MoNbSiC$_3$ [No. 156] (P3m1 order with 21% unlike pairs) was studied in TM (remark: doubtful: a label or description may not fit the structure that was computed), where its electronic density of states near the Fermi level (within about 0.4 eV) equals 0.475 states/eV per atom.
Within r²SCAN+SOC, Hf3Mo4N7 [C2/m] (on the lattice of Hf3V4N7) is found to have an electronic density of states near the Fermi level (within about 0.4 eV) of 0.426 states/eV per atom.
In$_2$Ta$_3$Te$_6$ [No. 155] was studied in hybrid DFT (HSE06), where its electronic density of states near the Fermi level (within about 0.4 eV) equals 0.342 states/eV per atom.
VZnHgGa [Pmmm] was studied in DFT-PBEsol, where its electronic density of states near the Fermi level (within about 0.4 eV) equals 0.630 states/eV per atom.
SrCaNi8Sn4 [I422] was studied in LDA (VWN), where its electronic density of states near the Fermi level (within about 0.4 eV) equals 0.739 states/eV per atom.
Within DFT-PBEsol, GaTi$_8$C$_4$ [No. 87] is found to have an electronic density of states near the Fermi level (within about 0.4 eV) of 0.609 states/eV per atom.
RuTiBa$_2$O$_6$ [No. 123] (P4/mmm order with 33% unlike pairs) was studied in GAM, where its electronic density of states near the Fermi level (within about 0.4 eV) equals 0.389 states/eV per atom.
Within DFT-PBEsol, Nb$_3$Si$_4$C$_7$ [No. 160] is found to have an electronic density of states near the Fermi level (within about 0.4 eV) of 0.369 states/eV per atom.
IrGe$_4$ [No. 152] (-4.5% biaxial strain in the (0001) plane) was studied in HISS, where its electronic density of states near the Fermi level (within about 0.4 eV) equals 0.183 states/eV per atom, its elastic strain energy equals 64.63 meV atom⁻¹ and its average in-plane stress (tensile positive) equals -14.27 GPa.
Within DFT (LDA), Co$_3$U$_2$Si [No. 194] is found to have an electronic density of states near the Fermi level (within about 0.4 eV) of 1.592 states/eV per atom and a largest atomic spin magnetic moment of 0.000 μB.
AlCu$_4$ [No. 198] was studied in DFT (r2SCAN) (remark: doubtful), where its electronic density of states near the Fermi level (within about 0.4 eV) equals 0.288 states/eV per atom.
Al$_5$Re$_3$ [No. 65] was studied in optB88-vdW, where its electronic density of states near the Fermi level (within about 0.4 eV) equals 0.759 states/eV per atom.
Within DFT-PBEsol, Mn5B3 [I4/mcm] is found to have an electronic density of states near the Fermi level (within about 0.4 eV) of 0.865 states/eV per atom, a spin polarization ratio near the Fermi energy of 31.38 %, a VRH shear modulus G of 176.1 GPa, a Young's modulus E in the Hill approximation of 437.8 GPa, an elastic stiffness c11 of 519.7 GPa and an elastic stiffness c12 of 135.6 GPa.
Within EV93, CdLi$_2$Co$_6$Si$_3$ [No. 65] (remark: doubtful: the average over energy may be far from the value at the Fermi level itself, and can even change the other way) is found to have an electronic density of states near the Fermi level (within about 0.4 eV) of 0.628 states/eV per atom.
Within hybrid DFT (HSE06), Hf$_4$TeS [No. 187] (P-6m2 order with 50% unlike pairs) is found to have an electronic density of states near the Fermi level (within about 0.4 eV) of 0.334 states/eV per atom.
C10H12Cl2AgN4O2 [P-1] was studied in HSE06+D3(BJ) (remark: doubtful: a missing or small moment may come from starting with too little spin, or none), where its electronic density of states near the Fermi level (within about 0.4 eV) equals 0.079 states/eV per atom.
Mo$_2$Y$_5$O$_{12}$ [No. 12] (-1.5% uniaxial strain along [100]) was studied in DFT-PBEsol, where its electronic density of states near the Fermi level (within about 0.4 eV) equals 0.171 states/eV per atom, its spin polarization ratio near the Fermi energy equals 25.28 %, its largest atomic spin magnetic moment equals 0.309 μB, its elastic strain energy equals 2.214 meV atom⁻¹ and its uniaxial stress σ (positive in tension) equals -3.409 GPa.
Co$_3$Ru$_7$Mo$_2$ [No. 6] (+6.75% shear strain between [100] and [010]) was studied in DFT (r2SCAN), where its electronic density of states near the Fermi level (within about 0.4 eV) equals 0.899 states/eV per atom, its spin polarization ratio near the Fermi energy equals -9.17 %, its largest atomic spin magnetic moment equals 1.641 μB, its elastic strain energy equals 26.81 meV atom⁻¹ and its σ$_{shear}$ equals 9.462 GPa.
PtSn$_2$TaSe$_8$ [No. 156] was studied in r²SCAN+rVV10, where its electronic density of states near the Fermi level (within about 0.4 eV) equals 0.200 states/eV per atom.
Cu$_6$Co$_3$TiZr$_2$ [No. 69] was studied in DFT (r2SCAN), where its electronic density of states near the Fermi level (within about 0.4 eV) equals 0.380 states/eV per atom.
GaAl$_2$CuFe$_2$ [No. 139] was studied in DFT-PBEsol, where its electronic density of states near the Fermi level (within about 0.4 eV) equals 0.825 states/eV per atom and its largest atomic spin magnetic moment equals 0.083 μB.
Within DFT (r2SCAN), Mg2MoN3 [C2/c] is found to have an electronic density of states near the Fermi level (within about 0.4 eV) of 0.163 states/eV per atom.
Within TM, WAs [No. 63] (-3% biaxial strain in the (001) plane) is found to have an electronic density of states near the Fermi level (within about 0.4 eV) of 0.586 states/eV per atom.
Within DFT-PBEsol, Ta4CoCu3Al4 [Amm2] (at 5 GPa) is found to have an electronic density of states near the Fermi level (within about 0.4 eV) of 0.722 states/eV per atom.